First-principles data

According to DFT-r2SCAN, Co₂MnS₄ (Fd3̄m, #227) (at a temperature of 600 K) has a frequency below which heat is carried in 100 nm grains (50%) of 92 cm-1 and a frequency below which heat is carried in 100 nm grains (90%) of 228 cm-1. At the r2SCAN+U level, CoSi(BO₃)₂ (R3̄, #148) (at a temperature of 600 K) shows a frequency below which heat is carried in 100 nm grains (50%) of 150 cm-1 and a frequency below which heat is carried in 100 nm grains (90%) of 472 cm-1. At the r2SCAN+rVV10 level, Ba2MnHfSe5 (Cmc21) (at 600 K) shows a frequency below which heat is carried in 100 nm grains (50%) of 35 cm-1 and a frequency below which heat is carried in 100 nm grains (90%) of 92 cm-1. At the DFT-r2SCAN level, BaRhSbO6 (P312) (at 600 K) shows a frequency below which heat is carried in 100 nm grains (50%) of 63 cm-1 and a frequency below which heat is carried in 100 nm grains (90%) of 247 cm-1.